Task: estimate the G0W0 from r2SCAN, before the exciton result for orthorhombic LiClO4 (space group Pnma, no. 62).
Answer: calculated band gap by G0W0, before the exciton 10.50 eV

Task: estimate the r2SCAN result for orthorhombic LaCu4F12 (space group Immm, no. 71).
Answer: net moment 0.00 μB/atom

Task: estimate the r2SCAN+rVV10 result for orthorhombic PtI4 (space group Fdd2, no. 43) (remark: the magnetic order is undecided).
Answer: net moment 0.07 μB/atom

Task: estimate the r2SCAN+rVV10 result for rhombohedral Li10Tl2S7 (space group R3m, no. 160).
Answer: net moment 0.00 μB/atom

Task: estimate the HSE06+D3 result for tetragonal Tl2CuNiFeS4 (space group P4222, no. 93).
Answer: calculated least direct gap 1.48 eV and density 5.99 g/cm³

Q: What does HSEsol give for orthorhombic SrGa2Se4 (space group Cccm, no. 66)?
A: The calculated least direct gap is 2.85 eV, the density is 4.92 g/cm³ and the energy above competing phases is -61 meV/atom.

Q: What does r2SCAN give for NaCl-type CdS?
A: The energy of formation is -0.73 eV/atom.
Experimentally, CdS (P63mc) has a formation enthalpy of -161.9 kJ/mol (single crystal, 298 K).

Q: What does r2SCAN give for Li3VO4 (space group P-43n)?
A: The density is 2.76 g/cm³ and the cohesive energy is 5.02 eV/atom.

Q: What does r2SCAN+rVV10 give for rhombohedral Tl2BaCr2O8 (space group R-3m, no. 166)?
A: The volume is 15.9 Å³/atom.

Q: What does r2SCAN+U give for monoclinic KAgV2O6 (space group C2, no. 5)?
A: The volume is 15.8 Å³/atom.

Q: What does r2SCAN+rVV10 give for tetragonal Fe3Co5 (space group P-4m2, no. 115)?
A: The density is 8.59 g/cm³, the energy above competing phases is 72 meV/atom, the cohesive energy is 5.06 eV/atom and the states at Fermi level is 0.74 per eV per atom.

Task: estimate the HSEsol result for orthorhombic In4IBr3 (space group Pmm2, no. 25).
Answer: energy of formation -0.63 eV/atom